First-principles data

[r2SCAN shifted to the HSE06 gap] LiMgRhF6 in P42nm: refractive index at 589 nm (across c) = 1.57, refractive index at 589 nm (along c) = 1.62